DFT results

Calculations on the splitting of a free C2F3Br molecule into neutral C2F3 and Br fragments (parent molecule: bromotrifluoroethylene) with CCSD(T)//ωB97X-D3(BJ) (remark: not checked against measurements) yield a bond dissociation energy at 0 K of 3.47 eV.
With ωB97M-V//r2SCAN+rVV10, we obtain for TiCl4 adsorbed on a bare GaAs(110) slab (coverage 0.74 × 10¹⁴ cm⁻², molecular state) (remark: the same calculation in r2SCAN+rVV10 missed its lab check) an adsorption energy (negative if bound) of -0.94 eV.
With ωB97M-V//ωB97X-D3(BJ), we obtain for the gas-phase DI process e⁻ + Pt(PF3)2 → 2e⁻ + Pt(PF3)⁺ + PF3 (remark: not checked against measurements; far from the other functionals) a thermochemical threshold energy at 0 K of 10.31 eV.
With BEEF-vdW on rev-vdW-DF2 geometries, we obtain for an ordered monolayer of the phosphonic acid C8H19O3P (R-PO(OH)2 → RPO3* + H2, R = octyl) on bare Co(0001) substrate (coverage 3.17 molecules nm⁻², 1 per surface cell) (remark: this kind of calculation missed its lab check; such changes were mostly too negative) a change in work function on coating of -0.92 eV.
With r2SCAN, we obtain for an O atom (bonded to 1 Ga and 2 Zn; to 2 Ga and 2 Zn without the defect; 2.74 Å from the defect) at an O vacancy holding two H (charge +2; as one H on metal and a hydroxyl; the missing O was bonded to 1 In, 1 Ga and 1 Zn; nearest metals Ga at 1.8 Å, In at 2.1 Å, Zn at 2.6 Å, Ga at 3.1 Å and Zn at 3.8 Å) in amorphous InGaZnO4 of low density (4.75 g/cm³) (remark: such values missed their lab check; a learned potential made the glass) a quadrupole coupling C_Q of ¹⁷O of 3.95 MHz and a field-gradient asymmetry η of 0.17.
With LAK + Landauer transport, we obtain for the bcc-Mo asymmetric 52.2° Σ75 (3 -4 0)/(2 -11 10) grain boundary with F impurities (lowest-energy structure located, 2.69 solutes per nm²) (remark: the same calculation in r2SCAN missed its lab check on pure metals' clean boundaries; the solute changed the boundary's structure; a lower structure may exist) a specific resistance added to the clean boundary's of 0.157 fΩ m², a specific resistance of 1.16 fΩ m², a mean electron reflection probability (incident from the (3 -4 0) grain) of 57.1 %, a mean electron reflection probability (incident from the (2 -11 10) grain) of 56.4 % and a Landauer conductance per area of 0.4912 ×10¹⁵ S/m².
With ωB97M-V//r2SCAN+rVV10, we obtain for the reaction N-H* + SiH2Cl2 → N-SiH2Cl* + HCl (first ligand exchange) on β-Si3N4(0001) with 6.0 NH2 and 6.0 NH per nm² (1.50 nm² cell) (remark: r2SCAN+rVV10 missed its lab check on barriers; the saddle may be that of another motion) an activation barrier (from the adsorbed state) of 0.39 eV, a transition-state energy (relative to the separated reactants) of -0.15 eV, a reverse barrier (from the adsorbed products) of 0.48 eV and an overall barrier (largest rise from any state to a later one, desorption included) of 0.63 eV.
With r2SCAN, we obtain for fcc Rh Σ11 (113)[1-10] symmetric tilt grain boundary containing Al solute (solute concentration at the boundary of 1 atom/0.84 nm²) (remark: only its sign was checked against measurements) a Rice-Wang change in the work of separation per solute atom (negative if embrittling) (solute at its most stable site on either fracture surface) of -0.12 eV and a change in the work of separation per area (solute at its most stable site on either fracture surface) of -0.02 J/m².
With PBE0-D3(BJ), we obtain for the gas-phase reaction Si(CF3)(OMe)3 → Si(OMe)3 + CF3 a bond dissociation enthalpy at 298 K of 366.9 kJ/mol and a reaction entropy at 298 K and 1 bar of 191 J/(mol K).
Calculations on the gas-phase dissociative ionization e⁻ + thd → (CH3)3CC(O)CHCO + tBu⁺ + 2 e⁻ (parent molecule: the neutral radical of the 2,2,6,6-tetramethyl-3,5-heptanedionato ligand) with ωB97M-V//ωB97X-D3(BJ) (remark: not checked against measurements) yield a thermochemical threshold energy at 0 K of 7.48 eV.
With r2SCAN, we obtain for InAs (space group F-43m) doped with 2.8×10²⁰ cm⁻³ Sn occupying 1.56% of the In sublattice (periodic dopant array, charge state q = 0, cell fixed to the undoped r2SCAN+rVV10 lattice, no SOC) (remark: not checked against measurements) a number of free electrons per dopant of 1.
Calculations on gaseous AsHMe (name: hydrido(methyl)arsenic) with binary-encounter-Bethe (BEB) theory on Hartree-Fock orbitals with an ωB97M-V threshold (remark: not checked against measurements) yield a total electron-impact ionization cross section at 70 eV of 7.54 Å², a total electron-impact ionization cross section at 100 eV of 7.04 Å², a total electron-impact ionization cross section at 200 eV of 5.26 Å², a total electron-impact ionization cross section at 500 eV of 2.94 Å² and a total electron-impact ionization cross section at 1000 eV of 1.75 Å².
Calculations on the gas-phase reaction SiCl(CH3)3 + Si(OH)2(OSiH3)2 → Si(CH3)3(OSi(OH)(OSiH3)2) + HCl (second reactant: a molecular model of a geminal silanol; surface modeled: silica) with PBE0-D3(BJ)//ωB97X-D3(BJ) (remark: not checked against measurements) yield an activation enthalpy at 298 K (from separated reactants, singlet path) of 97.1 kJ/mol.
Calculations on a vacancy of S beside a vacancy of S across the layer in free-standing monolayer 2H-MoS2 with r2SCAN+rVV10 (remark: such values missed their lab check) yield a transition level above valence band (+1/0) of -0.32 eV, a transition level below conduction band (+1/0) of 2.09 eV, a transition level relative to the vacuum level (+1/0) of -6.48 eV, a transition level above valence band (0/-1) of 1.51 eV, a transition level below conduction band (0/-1) of 0.25 eV and a transition level relative to the vacuum level (0/-1) of -4.65 eV.
Calculations on dissociative electron capture by gaseous GaH(OH2) to give Ga(OH2) + H⁻ with PBE0-D3(BJ)//ωB97X-D3(BJ) (remark: not checked against measurements) yield a thermochemical threshold energy at 0 K of 2.16 eV.
With LAK on r2SCAN geometries, we obtain for 1.0×10²¹ cm⁻³ Sb-doped SiC (polytype 4H, P63mc, Si-site dopant fraction 2.08%) (neutral dopant in a periodic supercell, hexagonal site with 4 C neighbors, undoped r2SCAN lattice parameters, 3m site symmetry, without SOC) (remark: the same calculation in HSE06 missed its lab check; another form is close in energy, and other methods may prefer it) a calculated change in the band gap (undoped host with as many electrons in jellium) of -0.025 eV, an optical effective mass (undoped host with as many electrons in jellium) of 0.441 m_e and a unscreened plasma energy (undoped host with as many electrons in jellium) of 1.77 eV.